Computed values

We ran PBEsol ΔSCF on HSE06 geometries on an O atom (bonded to 3 Hf at 2.12 to 2.34 Å; 3.5 Å from the defect's centre; 2.1 Å into the amorphous HfO2 from the interface) at an O vacancy (charge +2; 4.4 Å into the amorphous HfO2 from the interface) in a stack of amorphous HfO2 on amorphous In3GaZn2O8 (remark: atoms' shifts narrowly missed their lab check; one small model of the interface; includes a wider rearrangement of the stack; atoms move off their sites; the defect has rebonded away from its first site) and found that its core-level O 1s binding-energy shift (relative to the same atom without the defect) is 0.98 eV, its initial-state part of the O 1s shift (relative to the same atom without the defect) is 1.11 eV and its final-state (screening) part of the O 1s shift (relative to the same atom without the defect) is -0.13 eV.
When an O atom (neighbours In at 2.03 Å (which has 6 O), In at 2.04 Å (5 O), In at 2.07 Å (5 O); 2.66 Å from the defect) at interstitial H (charge -1; as H on metal; nearest metals In at 1.8 Å, In at 2.1 Å, Zn at 2.9 Å, In at 3.4 Å and In at 3.5 Å) in low-density amorphous InGaZnO<sub>4</sub> (5.53 g/cm³) is calculated with r2SCAN ΔSCF (remark: not checked against measurements; a learned potential made the glass; usually not the lowest form at this charge; without the cell's charged background, about 0.2 eV higher per unit of positive charge), the core-level O 1s binding-energy shift (relative to its element's mean in the defect-free film) is -0.94 eV.
We ran HSE06 ΔSCF on r2SCAN+rVV10 geometries on an O atom (in O3Ru; bonded to Ru, and to Si of the surface) of reacted RuO4 (split into O2Ru (on Si) and 2 × O (on Si)) on Si(100)-(2×1), with one H on each dimer atom (coverage 0.85 per nm²) (remark: not checked against measurements; other products may be lower) and found that its core-level O 1s binding-energy shift (relative to O bonded to Ru in gaseous RuO4) is -5.07 eV.
When an O atom (of a hydroxyl; neighbours Zn at 1.99 Å (which has 4 O), Zn at 2.04 Å (5 O), Zn at 2.14 Å (5 O); H at 0.984 Å; 0.98 Å from the defect) at interstitial H (charge +1; as a hydroxyl; nearest metals Zn at 2.3 Å, Zn at 2.4 Å, Zn at 2.4 Å, Zn at 2.6 Å and Zn at 2.7 Å) in amorphous In-Ga-Zn oxide (In:Ga:Zn = 1:1:4) is calculated with LAK ΔSCF on r2SCAN geometries (remark: a learned potential made the glass; includes a lasting rearrangement of the glass; without the cell's charged background, about 0.2 eV higher per unit of positive charge), the core-level O 1s binding-energy shift (relative to its element's mean in the defect-free film) is 1.39 eV.
When an O atom (bonded to 2 Si at 1.63 to 1.64 Å with an angle of 146°; 2.6 Å from the defect's centre; 4.5 Å into the amorphous SiO2 from the interface) at an O vacancy (charge 0; 3.0 Å into the amorphous SiO2 from the interface) in a stack of SiO2 on Si0.75Ge0.25(001) strained to Si is calculated with HSE06 ΔSCF (remark: atoms' shifts narrowly missed their lab check; one small model of the interface; the alloy is an ordered stand-in), the core-level O 1s binding-energy shift (relative to the mean line inside the amorphous SiO2 without the defect) is -0.23 eV.
When an O atom (bonded to 2 Hf at 1.98 to 2.01 Å with an angle of 104°; 5.5 Å into the amorphous HfO2 from the interface) in a stack of amorphous HfO2 on monolayer WSe2 is calculated with HSE06 ΔSCF on HSE06+D3(BJ) geometries (remark: atoms' shifts narrowly missed their lab check; one small model of the interface), the core-level O 1s binding-energy shift (relative to the mean line inside the amorphous HfO2) is -0.61 eV.
When an O atom (bonded to C and Al; accepting an H bond from O) of intact adsorbed AlMe2(OiPr) on α-quartz SiO<sub>2</sub>(0001) with a geminal silanol density of 9.7 nm⁻² (coverage 0.70 per nm²) is calculated with PBEsol ΔSCF on r2SCAN+rVV10 geometries (remark: not checked against measurements), the core-level O 1s binding-energy shift (relative to O bonded to C and Al in gaseous AlMe2(OiPr)) is -0.27 eV.
We ran r2SCAN ΔSCF on the O atom (of those within 4 Å) whose 1s level changes most at an O vacancy (charge 0) in amorphous oxide with a metal composition of In:Ga:Zn = 3:1:1 (remark: not checked against measurements; a learned potential made the glass; some sites may ionize in a larger cell; some sites include a lasting rearrangement of the glass) and found that its core-level O 1s binding-energy shift (relative to its element's mean in the defect-free film, mean over 16 sites) is 0.17 eV, its core-level O 1s binding-energy shift (relative to its element's mean in the defect-free film, lowest of 16 sites) is -0.55 eV, its core-level O 1s binding-energy shift (relative to its element's mean in the defect-free film, highest of 16 sites) is 0.83 eV, its scatter (1σ) of the core-level O 1s binding-energy shift (over 16 sites) is 0.42 eV, its core-level O 1s binding-energy shift (relative to its element's mean in the defect-free film, mean over the 3 sites where it's bonded to 3 In) is -0.39 eV and its core-level O 1s binding-energy shift (relative to its element's mean in the defect-free film, mean over the 3 sites where it's bonded to 3 In and 1 Ga) is 0.57 eV.
We ran HSE06 ΔSCF on r2SCAN geometries on an O atom (neighbours Ga at 1.86 Å (which has 5 O), In at 2.24 Å (5 O), In at 2.26 Å (5 O), In at 2.36 Å (6 O); 2.53 Å from the defect) at an O vacancy holding one H (charge +1; as H on metal; the missing O was bonded to 1 In and 2 Ga; nearest metals Ga at 1.9 Å, In at 2.0 Å, Ga at 2.9 Å, In at 3.1 Å and Zn at 3.3 Å) in amorphous oxide with a metal composition of In:Ga:Zn = 1:2:1 (remark: not checked against measurements; a learned potential made the glass; includes a lasting rearrangement of the glass; without the cell's charged background, about 0.2 eV higher per unit of positive charge) and found that its core-level O 1s binding-energy shift (relative to its element's mean in the defect-free film) is -0.12 eV.
We ran r2SCAN ΔSCF on HSE06 geometries on an O atom (bonded to 4 Al at 1.78 to 2.07 Å; 4.9 Å into the amorphous Al2O3 from the interface at the Ga face (0001) of Al0.25Ga0.75N) in a stack of Al<sub>2</sub>O<sub>3</sub>/Al<sub>0.25</sub>Ga<sub>0.75</sub>N(0001) interface (remark: atoms' shifts narrowly missed their lab check; one small model of the interface; the glass has partly ordered) and found that its core-level O 1s binding-energy shift (relative to the mean line inside the amorphous Al2O3) is -0.11 eV.
When an O atom (bonded to 2 Si at 1.64 to 1.65 Å with an angle of 127°; 6.1 Å into the amorphous SiO2 from the interface) in a stack of nitrided SiO2 on Si(110) is calculated with HSE06 ΔSCF (remark: atoms' shifts narrowly missed their lab check; one small model of the interface), the core-level O 1s binding-energy shift (relative to the mean line inside the amorphous SiO2) is 0.04 eV.
We ran HSE06 ΔSCF on r2SCAN geometries on an O atom (neighbours Zn at 1.92 Å (which has 4 O), Zn at 1.94 Å (4 O), Ga at 1.95 Å (5 O), Zn at 2.05 Å (5 O); 2.42 Å from the defect) at interstitial H (charge -1; as H on metal; nearest metals Ga at 1.6 Å, Ga at 2.0 Å, Zn at 2.6 Å, Zn at 3.1 Å and In at 3.3 Å) in amorphous In-Ga-Zn oxide (In:Ga:Zn = 2:1:3) (remark: not checked against measurements; a learned potential made the glass; usually not the lowest form at this charge; without the cell's charged background, about 0.2 eV higher per unit of positive charge) and found that its core-level O 1s binding-energy shift (relative to its element's mean in the defect-free film) is -0.24 eV.
When an O atom (bonded to 1 H at 1.00 Å, 1 Zn at 2.11 Å and 2 In at 2.17 to 2.21 Å; bonded to the added H; 7.3 Å into the amorphous In3GaZn2O8 from the interface) at an O vacancy with added 2 H (charge +2; 6.0 Å into the amorphous In3GaZn2O8 from the interface) in a stack of amorphous Al2O3 on amorphous In3GaZn2O8 is calculated with PBEsol ΔSCF on HSE06 geometries (remark: atoms' shifts narrowly missed their lab check; one small model of the interface; includes a wider rearrangement of the stack; the passivant doesn't stay bonded at the defect), the core-level O 1s binding-energy shift (relative to the same atom without the defect) is 2.54 eV, the initial-state part of the O 1s shift (relative to the same atom without the defect) is 2.22 eV and the final-state (screening) part of the O 1s shift (relative to the same atom without the defect) is 0.32 eV.
When an O atom (bonded to 3 Al at 1.75 to 1.85 Å; 7.1 Å into the amorphous Al2O3 from the interface) in a stack of Al2O3 on Si(001) is calculated with PBEsol ΔSCF on HSE06 geometries (remark: atoms' shifts narrowly missed their lab check; one small model of the interface), the core-level O 1s binding-energy shift (relative to the mean line inside the amorphous Al2O3) is 0.39 eV, the initial-state part of the O 1s shift (relative to the mean line inside the amorphous Al2O3) is 0.28 eV and the final-state (screening) part of the O 1s shift (relative to the mean line inside the amorphous Al2O3) is 0.11 eV.
We ran r2SCAN ΔSCF on HSE06 geometries on an O atom (bonded to 3 Al at 1.79 to 1.81 Å; 2.8 Å from the defect's centre; 1.5 Å into the amorphous Al2O3 from the interface) at an O vacancy with added N (charge -1; 0.1 Å into the amorphous InGaZnO4 from the interface) in a stack of amorphous Al2O3 on amorphous InGaZnO4 (remark: atoms' shifts narrowly missed their lab check; one small model of the interface; includes a wider rearrangement of the stack) and found that its core-level O 1s binding-energy shift (relative to the same atom without the defect) is -0.45 eV.
We ran r2SCAN ΔSCF on an O atom (neighbours Zn at 1.97 Å (which has 3 O), In at 2.10 Å (5 O), In at 2.21 Å (6 O), Zn at 2.23 Å (4 O); 2.64 Å from the defect) at an O vacancy holding one H (charge +1; as H on metal; the missing O was bonded to 4 Zn; nearest metals Zn at 1.7 Å, Zn at 2.0 Å, Zn at 2.4 Å, Zn at 2.6 Å and Zn at 3.4 Å) in amorphous indium zinc oxide with an atomic In:Zn ratio of 1:3 (remark: not checked against measurements; a learned potential made the glass; includes a lasting rearrangement of the glass; without the cell's charged background, about 0.2 eV higher per unit of positive charge) and found that its core-level O 1s binding-energy shift (relative to its element's mean in the defect-free film) is 0.13 eV.
When an O atom (neighbours Ga at 1.84 Å (which has 4 O), Zn at 1.90 Å (3 O), Zn at 1.93 Å (4 O); 2.49 Å from the defect) at an O vacancy holding one H (charge +1; as H on metal; the missing O was bonded to 1 Ga and 3 Zn; nearest metals Zn at 1.5 Å, Zn at 2.1 Å, Zn at 2.1 Å, Ga at 2.4 Å and Zn at 3.4 Å) in amorphous Ga-Zn oxide (Ga:Zn = 1:5) is calculated with r2SCAN ΔSCF (remark: not checked against measurements; a learned potential made the glass; without the cell's charged background, about 0.2 eV higher per unit of positive charge), the core-level O 1s binding-energy shift (relative to its element's mean in the defect-free film) is 0.12 eV.
We ran r2SCAN ΔSCF on HSE06 geometries on an O atom (bonded to 1 Si at 1.61 Å and 2 Hf at 2.17 to 2.21 Å; 0.5 Å into the amorphous HfO2 from the SiO2/HfO2 interface nearest the channel's lower face) in a stack of (001) silicon with HfO<sub>2</sub> over a nitrogen-containing SiO<sub>2</sub> interlayer (remark: atoms' shifts narrowly missed their lab check; one small model of the interface; includes this model's interface dipole) and found that its core-level O 1s binding-energy shift (relative to the mean line inside the amorphous SiO2 on the channel's upper face) is -0.19 eV.
When an O atom (bonded to C; accepting an H bond from O) of intact adsorbed acetylacetone (enol) on (2×2)-O_fcc/Ir(111) at θ_O = 0.25 (coverage 0.98 per nm²) is calculated with r2SCAN ΔSCF on r2SCAN+rVV10 geometries (remark: not checked against measurements; a bond of the surface opens), the core-level O 1s binding-energy shift (relative to O bonded to C in gaseous Hacac, after adding the adsorbate-free surface's work function) is -0.96 eV, the initial-state part of the O 1s shift (relative to O bonded to C in gaseous Hacac, after adding the adsorbate-free surface's work function) is 1.35 eV and the final-state (screening) part of the O 1s shift (relative to O bonded to C in gaseous Hacac, after adding the adsorbate-free surface's work function) is -2.31 eV.
When an O atom (neighbours Ga at 1.80 Å (which has 4 O), Ga at 1.86 Å (4 O), Zn at 1.96 Å (4 O); 3.42 Å from the defect) at interstitial H (charge -1; as H on metal; nearest metals Zn at 1.7 Å, Zn at 1.8 Å, Ga at 2.2 Å, Zn at 2.9 Å and Zn at 3.1 Å) in amorphous oxide with a metal composition of In:Ga:Zn = 1:1:2 is calculated with HSE06 ΔSCF on r2SCAN geometries (remark: not checked against measurements; a learned potential made the glass; usually not the lowest form at this charge; includes a lasting rearrangement of the glass; without the cell's charged background, about 0.2 eV higher per unit of positive charge), the core-level O 1s binding-energy shift (relative to its element's mean in the defect-free film) is 0.34 eV.
When an O atom (of a hydroxyl; neighbours In at 2.24 Å (which has 6 O), In at 2.27 Å (6 O); H at 0.985 Å; 0.99 Å from the defect) at interstitial H (charge -1; as a hydroxyl; nearest metals In at 2.6 Å, In at 2.7 Å, In at 3.0 Å, In at 3.1 Å and In at 3.2 Å) in amorphous In2O3 is calculated with r2SCAN ΔSCF (remark: a learned potential made the glass; it may ionize in a larger cell; metals trap two of the electrons, and in HSE06 such forms are almost never as stable as charge +1; includes a lasting rearrangement of the glass; without the cell's charged background, about 0.2 eV higher per unit of positive charge), the core-level O 1s binding-energy shift (relative to its element's mean in the defect-free film) is 1.33 eV.
When an O atom (neighbours In at 2.12 Å (which has 6 O), In at 2.13 Å (6 O), In at 2.15 Å (6 O), In at 2.57 Å (5 O)) in amorphous indium zinc oxide with an atomic In:Zn ratio of 1:1 (defect-free, quenched sample 2) is calculated with HSE06 ΔSCF on r2SCAN geometries (remark: not checked against measurements; a learned potential made the glass), the core-level O 1s binding-energy shift (relative to its element's mean in the defect-free film) is -0.39 eV.
We ran r2SCAN ΔSCF on r2SCAN+rVV10 geometries on an O atom (in C5HF6O2; bonded to C, and to Hf of the surface; one of 2 alike) of reacted hexafluoroacetylacetone (enol) (split into C5HF6O2 (on Hf) and H (on O)) on bare monoclinic HfO2(-111) (coverage 0.76 per nm²) (remark: not checked against measurements; other products may be lower; less sure, as electrons probably drifted into a level that the hole pulls down) and found that its core-level O 1s binding-energy shift (relative to O bonded to C in gaseous Hhfac) is -1.49 eV and its final-state (screening) part of the O 1s shift (relative to O bonded to C in gaseous Hhfac) is -1.37 eV.
When an O atom (in CO; bonded to C) of reacted CoCp(CO)2 (split into C5H5Co (on Si and Ti), CO (on Ti) and CO (on Si and Ti)) on pristine (001) facet of C54-type TiSi<sub>2</sub> (coverage 0.64 per nm²) is calculated with r2SCAN ΔSCF on r2SCAN+rVV10 geometries (remark: not checked against measurements; the thin slab distorts; the surface is metastable, as it has a lower form; other products may be lower), the core-level O 1s binding-energy shift (relative to O bonded to C in gaseous CoCp(CO)2, after adding the adsorbate-free surface's work function) is -3.06 eV, the initial-state part of the O 1s shift (relative to O bonded to C in gaseous CoCp(CO)2, after adding the adsorbate-free surface's work function) is -0.09 eV and the final-state (screening) part of the O 1s shift (relative to O bonded to C in gaseous CoCp(CO)2, after adding the adsorbate-free surface's work function) is -2.97 eV.
We ran r2SCAN ΔSCF on a substitutional germanium impurity at the yttrium site (Ge<sub>Y</sub>) in bixbyite yttrium oxide (charge -1, on the Y site with 6 O at 2.28 Å, atom: O with 3 Y at 2.15 to 2.26 Å, 2.9 Å from the defect) (remark: such values missed their lab check) and found that its core-level O 1s binding-energy shift (relative to the perfect crystal) is -1.05 eV, its initial-state part of the O 1s shift (relative to the perfect crystal) is -0.89 eV and its final-state (screening) part of the O 1s shift (relative to the perfect crystal) is -0.16 eV.
When an O atom (bonded to 3 Hf at 2.04 to 2.23 Å; 5.2 Å into the amorphous HfO2 from the electrode's outer plane) in a stack of HfO<sub>2</sub> (amorphous) between the (0001) faces of two ruthenium electrodes is calculated with PBEsol ΔSCF on r2SCAN geometries (remark: atoms' shifts narrowly missed their lab check; one small model of the interface; the stack has a lower, rebuilt form; the shift's zero is unsure by a few tenths of an eV), the core-level O 1s binding-energy shift (relative to the mean line 3 to 5.5 Å from the metal in the amorphous HfO2) is -0.29 eV, the initial-state part of the O 1s shift (relative to the mean line 3 to 5.5 Å from the metal in the amorphous HfO2) is -0.32 eV and the final-state (screening) part of the O 1s shift (relative to the mean line 3 to 5.5 Å from the metal in the amorphous HfO2) is 0.03 eV.
When an O atom (bonded to 2 O) of intact adsorbed O3 on Ru(0001), with a quarter layer of O in hcp hollows (2×2) (coverage 0.99 per nm²) is calculated with r2SCAN ΔSCF on r2SCAN+rVV10 geometries (remark: not checked against measurements; at best metastable, as a reacted form is lower), the core-level O 1s binding-energy shift (relative to O bonded to 2 O in gaseous O3, after adding the adsorbate-free surface's work function) is -9.86 eV, the initial-state part of the O 1s shift (relative to O bonded to 2 O in gaseous O3, after adding the adsorbate-free surface's work function) is -4.36 eV and the final-state (screening) part of the O 1s shift (relative to O bonded to 2 O in gaseous O3, after adding the adsorbate-free surface's work function) is -5.50 eV.
When an O atom (in CO; bonded to C) of reacted tricarbonyl(2,3-dimethylbutadiene)ruthenium (split into C8H10O2Ru (on W) and CO (on W)) on bare W(110) (coverage 0.88 per nm²) is calculated with PBEsol ΔSCF on r2SCAN+rVV10 geometries (remark: not checked against measurements; other products may be lower), the core-level O 1s binding-energy shift (relative to O bonded to C in gaseous Ru(dmbd)(CO)3, after adding the adsorbate-free surface's work function) is -3.14 eV.
We ran r2SCAN ΔSCF on an O atom (bonded to 2 Hf at 2.02 to 2.17 Å and 1 W at 2.07 Å; 2.5 Å from the defect's centre; 1.9 Å into the orthorhombic Hf0.5Zr0.5O2 from the electrode's outer plane that the polarization points away from) at interstitial O (in the electrode's outer plane that the polarization points away from) in a stack of orthorhombic Hf<sub>0.5</sub>Zr<sub>0.5</sub>O<sub>2</sub> film between (001)-oriented tungsten electrodes, with 6.0 extra oxygen atoms per square nanometer (remark: atoms' shifts narrowly missed their lab check; one small model of the interface; the stack has a lower, rebuilt form) and found that its core-level O 1s binding-energy shift (relative to the same atom without the defect) is -0.06 eV.
We ran PBEsol ΔSCF on HSE06 geometries on an O atom (bonded to 1 H at 0.98 Å and 3 Zn at 2.00 to 2.09 Å; bonded to the added H; 5.3 Å into the amorphous InGaZn4O7 from the interface) at Sn on Zn's site with added H (charge +3; 3.3 Å into the amorphous InGaZn4O7 from the interface) in a stack of non-crystalline Al<sub>2</sub>O<sub>3</sub> layer over a non-crystalline InGaZn<sub>4</sub>O<sub>7</sub> underlayer (remark: atoms' shifts narrowly missed their lab check; one small model of the interface) and found that its core-level O 1s binding-energy shift (relative to the same atom without the defect) is 2.10 eV, its initial-state part of the O 1s shift (relative to the same atom without the defect) is 1.47 eV and its final-state (screening) part of the O 1s shift (relative to the same atom without the defect) is 0.63 eV.
When an O atom (bonded to H and C) of intact adsorbed HCOOH on Co(0001) (clean surface) (coverage 1.19 per nm²) is calculated with r2SCAN ΔSCF on r2SCAN+rVV10 geometries (remark: not checked against measurements), the core-level O 1s binding-energy shift (relative to O bonded to H and C in gaseous HCOOH, after adding the adsorbate-free surface's work function) is -2.41 eV, the initial-state part of the O 1s shift (relative to O bonded to H and C in gaseous HCOOH, after adding the adsorbate-free surface's work function) is 0.98 eV and the final-state (screening) part of the O 1s shift (relative to O bonded to H and C in gaseous HCOOH, after adding the adsorbate-free surface's work function) is -3.39 eV.
When an O atom (neighbours Ga at 1.84 Å (which has 4 O), Zn at 1.92 Å (4 O), Zn at 2.10 Å (4 O), Zn at 2.21 Å (4 O); 2.52 Å from the defect) at interstitial H (charge -1; as H on metal; nearest metals Zn at 1.7 Å, Zn at 1.8 Å, Ga at 2.5 Å, Zn at 3.1 Å and Ga at 3.3 Å) in amorphous gallium zinc oxide with an atomic Ga:Zn ratio of 1:1 is calculated with LAK ΔSCF on r2SCAN geometries (remark: not checked against measurements; a learned potential made the glass; usually not the lowest form at this charge; without the cell's charged background, about 0.2 eV higher per unit of positive charge), the core-level O 1s binding-energy shift (relative to its element's mean in the defect-free film) is -0.55 eV.